Computed values

Formula	Space group	System	Theory	Remark	Result	measured
CaPdIn4	P21/m	neutral Pd vacancy, 24-atom cell, from the pure elements	PBEsol	-	E_f 1.66 eV	-
SrSn5Te6(0 1 0)	No. 12	20.2 Å slab	r2SCAN+rVV10	doubtful: it includes the strain energy of another functional's geometry	surface formation energy 0.45 J m-2	-
MgLa2Sn8	No. 123	-	LAK	-	density of states N(E) averaged over approximately E_F ± 0.4 eV 0.497 states/eV per atom	-
Ca2SnO4(1 0 0)	No. 55	5.7 Å slab	rigid-ion Morse (force field)	-	surface formation energy 1.72 J m-2	-
Ag2SiTe3	No. 8	-	HSEsol	-	calculated E_g 0.00 eV	-
Nb4C2SiGe(11-20)	No. 187	8.0 Å slab	HISS	-	density of states N(E) averaged over approximately E_F ± 0.2 eV 0.317 states/eV per atom	-
HfZrRuCo(1 1 0)	No. 216	4.5 Å slab	PBEsol+DMFT	-	largest long-lived d-shell local moment in the paramagnetic state 0.197 Bohr magnetons; maximum instantaneous local moment of a d shell 1.482 Bohr magnetons; quasi-particle mass in units of the bare band mass 1.184	-
CaHgBr2(11-20)	No. 166	10.4 Å slab	HISS	-	calculated E_g 3.61 eV	-
Ta2NbP(0 1 0)	No. 63	14.4 Å slab	r2SCAN	-	surface formation energy 2.71 J m-2	-
K2BeO2(0 1 0)	No. 14	5.7 Å slab	HSEsol	-	calculated E_g^dir 3.087 eV	-
Ba2Au6Ge3(10-10)	No. 189	20.5 Å slab	SG4	-	workfunction 3.06 eV	-
SrPbTeO6	No. 149	neutral interstitial lead (Pb_i), 27-site supercell	r2SCAN	-	maximum atomic displacement in the host lattice 1.867 Å	-
GaI2	C2/m	neutral Ga-on-I antisite (2-fold site), 24-atom cell	rVV10	-	mean radial displacement of the defect's first coordination shell (positive outward) -0.309 Å; maximum atomic displacement in the host lattice 0.996 Å	-
ZrTi3C2S2	P3m1	neutral S vacancy (next to 6 Ti), 32-atom cell	r2SCAN	-	density of states N(E) averaged over approximately E_F ± 0.4 eV 0.351 states/eV per atom	-
PdCuIn4	No. 97	neutral copper-site vacancy (VCu), 24-site supercell	AM05	-	density of states N(E) averaged over approximately E_F ± 0.4 eV 0.417 states/eV per atom	-
MgPb2Se3	No. 164	neutral lead on the selenium site (PbSe) (site 4 of 4), 48-atom host supercell, chemical potentials taken from the elemental phases	optB86b-vdW	doubtful: it includes the strain energy of another functional's geometry	E_f 3.74 eV	-
Pb2CdSSe2	No. 107	neutral sulfur-site vacancy (VS), 30-site supercell	r2SCAN	-	mean radial displacement of the defect's first coordination shell (positive outward) -0.145 Å; maximum atomic displacement in the host lattice 1.034 Å	-
CoAg2Cu	No. 160	-	PET-OMat-S (machine-learned potential)	-	formation enthalpy 0.24 eV atom⁻¹	-
Ge4Si11C	No. 8	-	rVV10	-	density of states N(E) averaged over approximately E_F ± 0.4 eV 0.055 states/eV per atom	-
α-B2O3	No. 152	-	r2SCAN	-	unit-cell edge length a 4.346 Å; lattice parameter c 8.356 Å	a = 4.33, c = 8.32 Å (hexagonal)
CuAuB2S4	No. 1	-	r2SCAN	-	transverse wave speed c_T in a polycrystalline solid 2.572 km s⁻¹; Debye temperature (elastic) 331.9 K	-
titanite-type CaGe2O5	C2/c	P substituting for O (site 1 of 3), 1 in 20	HSE06	-	calculated max. energy gap near E_F 2.201 eV; calculated gap between the highest occupied and lowest unoccupied levels 2.201 eV; M_tot per cell 1 Bohr magnetons; largest atomic spin magnetic moment 0.464 Bohr magnetons	-
Ti3AlC	No. 221	niobium on the aluminum site (NbAl), x_Nb = 14.3%	PBEsol	-	density of states N(E) averaged over approximately E_F ± 0.4 eV 0.654 states/eV per atom	-
Y2LuAlN	P4/mmm	-	PBEsol	-	V/N 20.4 Å³/atom	-